an O vacancy with added N near the interface of amorphous SiO2 on amorphous InGaZnO4, 2.2 Å into the amorphous InGaZnO4 from interface 1 | HISS (remark: one site in one model; a lower structure may be missing; includes a wider rearrangement of the stack; not checked against measurements) | binding energy Eb referenced to an isolated N atom, positive for a bound state, with the defect charge unchanged at +2 2.29 eV
O vacancy with added N near the amorphous Al2O3/amorphous InGa3Zn2O8 interface, depth in a-Al2O3 = 0.7 Å, relative to interface 1 | DFT (r2SCAN) (remark: one site in one model; a lower structure may be missing; not checked against measurements) | binding energy Eb referenced to an isolated N atom, positive for a bound state, for the Fermi level at the conduction band minimum of amorphous InGa3Zn2O8 4.01 eV
O vacancy with added N near the amorphous Al2O3/amorphous InGaZnO4 interface, depth in a-Al2O3 = 1.4 Å, relative to interface 2 | hybrid DFT (HSE06) (remark: one site in one model; a nearby site is lower; a lower state of another sort isn't counted; a lower structure may be missing; not checked against measurements) | binding energy Eb referenced to an isolated N atom, positive for a bound state, with the defect charge unchanged at +2 0.95 eV | binding energy Eb referenced to an isolated N atom, positive for a bound state, for the Fermi level at the conduction band minimum of amorphous InGaZnO4 4.61 eV
O vacancy with added N near the amorphous HfO2/amorphous InGa3Zn2O8 interface, depth in a-InGa3Zn2O8 = 0.7 Å, relative to interface 1 | HISS (remark: one site in one model; a nearby site is lower; a lower state of another sort isn't counted; a lower structure may be missing; includes a wider rearrangement of the stack; not checked against measurements) | binding energy Eb referenced to an isolated N atom, positive for a bound state, with the defect charge unchanged at +2 3.05 eV | Eb(N) at EF = EV of a-InGa3Zn2O8 (vs. free N atom, Eb > 0 means bound) 8.55 eV | binding energy of N relative to a free N atom (positive if bound), Fermi level at midgap of amorphous InGa3Zn2O8 4.74 eV
O vacancy with added N near the amorphous HfO2/amorphous In3GaZn2O8 interface, depth in a-HfO2 = 0.1 Å, relative to interface 1 | DFT (r2SCAN) (remark: one site in one model; a lower structure may be missing; includes a wider rearrangement of the stack; not checked against measurements) | Eb(N) at EF = EV of a-In3GaZn2O8 (vs. free N atom, Eb > 0 means bound) 3.08 eV | binding energy of N relative to a free N atom (positive if bound), Fermi level at midgap of amorphous In3GaZn2O8 1.90 eV
O vacancy with added N near the amorphous HfO2/amorphous InGaZn4O7 interface, depth in a-InGaZn4O7 = 1.8 Å, relative to interface 1 | hybrid DFT (HSE06) (remark: one site in one model; not checked against measurements) | binding energy Eb referenced to an isolated N atom, positive for a bound state, with the defect charge unchanged at 0 3.63 eV
O vacancy with added N near the amorphous Al2O3/amorphous In3GaZn2O8 interface, depth in a-In3GaZn2O8 = 0.6 Å, relative to interface 2 | hybrid DFT (HSE06) (remark: one site in one model; a lower structure may be missing; includes a wider rearrangement of the stack; not checked against measurements) | binding energy Eb referenced to an isolated N atom, positive for a bound state, with the defect charge unchanged at +2 2.84 eV | Eb(N) at EF = EV of a-In3GaZn2O8 (vs. free N atom, Eb > 0 means bound) 4.38 eV | binding energy of N relative to a free N atom (positive if bound), Fermi level at midgap of amorphous In3GaZn2O8 3.25 eV
O vacancy with added N near the interface of monoclinic HfO2(001) on amorphous SiO2, 0.2 Å from interface 1 in m-HfO2 | hybrid DFT (HSE06) (remark: one site in one model; the defect moves or rebonds away from this site; a lower electronic state wasn't relaxed; includes a wider rearrangement of the stack; not checked against measurements) | binding energy (positive if bound) relative to a free N atom (Fermi level at the VBM of monoclinic HfO2) 2.82 eV